First-principles data

Pd2Pt (I4/mmm) by DFT (r2SCAN) → interband contribution to ε$_{2}$ at 3 eV 11, interband contribution to ε$_{2}$ at 5 eV 4.4
Y2Ni2Pd (Immm) by DFT (r2SCAN) → average Bader volume of Y 15.5 Å3, average Bader volume of Ni 18.5 Å3, average Bader volume of Pd 23.9 Å3